First-principles data

H-terminated Ge(100)-(2×1) (one H per dimer atom), etch step H(g) → H (on the site's neighbour Ge), with the surface's Ge-Ge parted (the first reaction of H• near the Ge-Ge back bond of (*Ge)2GeH2; once the site has reacted with 1 H2), in-plane cell area of 1.28 nm² / HSE06-D3(BJ)//r²SCAN+rVV10 (remark: its k-points omit Γ, so the gap may be too wide) / theoretical E_gap (thin slab, incl. surface states, before reaction) 1.85 eV / pre-reaction highest occupied energy level of the slab with respect to vacuum -5.12 eV / lowest unoccupied orbital energy of the initial slab on the absolute vacuum scale -3.27 eV / theoretical post-reaction thin-slab bandgap (products adsorbed, surface states included) 0.90 eV
β-Si3N4(0001) with 6.0 NH2 and 6.0 NH per nm², reaction N-H* + In(acac)3 → N-In(acac)2* + Hacac (first ligand exchange), 1.50 nm² cell / HSE06-D3(BJ)//r²SCAN+rVV10 / theoretical energy gap of the unreacted thin slab including surface states 4.14 eV / vacuum-aligned highest occupied eigenvalue of the initial slab -4.87 eV / position of the initial slab's lowest empty electronic state relative to E_vac -0.73 eV / theoretical thin-slab Eg including surface states after reaction and desorption of any gaseous byproduct 2.85 eV / vacuum-aligned highest occupied eigenvalue of the slab in the final state without any gas-phase product -4.41 eV / lowest unoccupied eigenvalue of the final-state slab (E_vac = 0, any gas-phase product removed) -1.56 eV
α-cristobalite SiO2(101) with 4.9 single silanols per nm², reaction O-In(NMe2)2* + NH3 → O-In(NH2)(NMe2)* + HNMe2 (co-reactant's ligand exchange; following O-H* + In(NMe2)3 → O-In(NMe2)2* + HNMe2; the grafted In is bonded to one O and one OH of the surface), 1.63 nm² cell / HSE06-D3(BJ)//r²SCAN+rVV10 (remark: the saddle covers only a later part of the step; the starting surface has a lower form) / theoretical HOMO–LUMO gap of the thin slab at the TS (including surface states) 4.47 eV